Simulation summary

Task: estimate the rVV10 result for AsOF (space group Pna2_1) (+3% strain along [001], no Poisson relaxation) (remark: doubtful: it relaxed to a cell whose proportions differ from the given one's by over 8%).
Answer: calculated smallest direct gap 3.932 eV

Q: What does DFT-PBEsol give for SrPdCd4 (space group P-6m2)?
A: The formation energy is -0.3 eV/atom.

Q: What does DFT-PBEsol give for BaZn3 (space group P4/mmm) (remark: doubtful)?
A: The mean Fermi velocity is 5.081 10⁵ m/s.

Q: What does GW (G0W0@PBEsol) give for alpha-bismuth oxide (space group P2_1/c) (+0.8% (001) biaxial strain)?
A: The calculated smallest direct gap is 3.382 eV.
In experiments on unstrained Bi2O3 (β, tetragonal, P-421c), the band gap is 2.58 eV.

Task: estimate the hybrid DFT (HSE06) result for Mg2Cd3S2Se3 (space group R3m).
Answer: calculated band gap 2.0 eV

Q: What does EAM (force field) give for Ag5Al (space group P4/mmm) (uniaxial strain ε = -0.75% along [100]) (remark: without LO-TO splitting)?
A: The highest zone-center phonon is 242 cm-1.

Q: What does hybrid DFT (HSE06) give for PtAu5 (space group Cmmm)?
A: The volume is 17 Å³/atom.

Task: estimate the MACE-MPA-0 (machine-learned potential) result for CrMn2Ni (space group Fm-3m).
Answer: volume 12 Å³/atom

Q: What does DFT (r2SCAN) give for MgZrZn (space group P4/nmm) (remark: without LO-TO splitting)?
A: The highest zone-center phonon is 243 cm-1.

Q: What does DFT (r2SCAN) give for Al2Ga2SbAs3 (space group Pmm2)?
A: The hole mass (harmonic mean over directions) is 0.181 m_e.

Q: What does DFT (r2SCAN) give for RbKMgO2 (space group I4mm)?
A: The formation energy is -1.5 eV/atom.

Q: What does DFT-PBEsol give for SrYAgTe3 (space group Cmcm)?
A: The lowest optical phonon at the zone centre (negative if imaginary) is 31.77 cm⁻¹.

Q: What does hybrid DFT (HSE06) give for AgZnVO4 (space group I-4) (+1.6% biaxial strain in the (100) plane)?
A: The calculated band gap is 4.0 eV.

Task: estimate the DFT-PBEsol result for Li4Zn4AsP3 (space group Cm) (remark: doubtful).
Answer: mean electronic relative permittivity 12.02 and long-wavelength refractive index (mean over directions) 3.466

Task: estimate the DFT-PBEsol result for Sr6PbO8 (space group Fm-3m).
Answer: formation energy -2.5 eV/atom

Q: What does DFT-PBEsol give for Hf2PtAu (space group Cmmm) (remark: doubtful: it relaxed to a cell whose proportions differ from the given one's by over 8%)?
A: The transverse speed of sound in a polycrystal is 1.220 km/s and the elastic Debye temperature is 156.4 K.